DFT results

α-cristobalite SiO2(101) with 4.9 single silanols per nm², reaction O-Hf(MeCp)2(OMe)* + H2O + H2O → O-Hf(MeCp)2(OH)* + MeOH + H2O (co-reactant's ligand exchange; following O-H* + Hf(MeCp)2Me(OMe) → O-Hf(MeCp)2(OMe)* + CH4; the grafted Hf is bonded to one O of the surface), 1.63 nm² cell | RPBE//r2SCAN+rVV10 (remark: not checked against measurements) | ΔE_coads, both molecules before reaction, negative means bound -0.53 eV | E(separated products) − E(separated reactants) -0.18 eV | best-site reaction energy including product desorption, from separated reactants to separated products (best of the sites found) -0.41 eV | reaction energy ΔE, separated reactants → adsorbed products (before desorption) 0.18 eV | combined desorption energy of both gas-phase products -0.36 eV
β-Si3N4(0001) with 6.0 × 10¹⁴ NH2/cm² and 6.0 × 10¹⁴ NH/cm², etch step (*N)2(*NH)SiBr + HF(g) + H2O(g) → (*N)2SiBrF···*NH2 + H2O(g) (HF adding across the Si-N back bond (to *NH), with H2O as the proton's relay), 1.50 nm² surface cell | HSE06-D3(BJ)//r2SCAN+rVV10 with a ωB97M-V cluster correction (remark: not checked against measurements) | combined adsorption energy E_ads of both molecules in the pre-reaction complex (negative if favourable) -1.07 eV
Si(100)-(2×1), with one H on each dimer atom, etch step (*Si)2(*SiH)SiF + HF(g) + H2O(g) → (*Si)2SiF2 + *SiH2 + H2O(g) (HF breaking the Si-Si dimer bond, with H2O as the proton's relay; biaxially strained by +2%), 1.23 nm² cell | RPBE//r2SCAN+rVV10 (remark: not checked against measurements) | combined adsorption energy E_ads of both molecules in the pre-reaction complex (negative if favourable) -0.30 eV | net energy change from isolated reactants to isolated products -1.07 eV | energy of the adsorbed products relative to the separated reactants -1.00 eV | desorption energy E_des of the volatile product -0.07 eV